1. rhombohedral Sb2As2Se3 (R-3m, #166), start: HSE06: G₀W₀@HSE06 with spin-orbit coupling energy margin of the class assignment at the G0W0 level 0.85 eV, E_inv (G0W0, negative for inverted bands) -1.08 eV, lasting inversion energy from one-shot GW -0.85 eV
2. rhombohedral LiZnIn3Bi4 (R3m, #160): G₀W₀@HSE06 with spin-orbit coupling energy margin of the class assignment at the G0W0 level 0.01 eV
3. monoclinic SbAs (C2/m, #12), start: HSE06: G₀W₀@HSE06 with spin-orbit coupling energy margin of the class assignment at the G0W0 level 0.25 eV, E_inv (G0W0, negative for inverted bands) -0.25 eV, lasting inversion energy from one-shot GW -0.25 eV
4. orthorhombic LiBiCdGeTe4 (Pmmm, #47), start: HSE06: G₀W₀@HSE06 with spin-orbit coupling energy margin of the class assignment at the G0W0 level 0.09 eV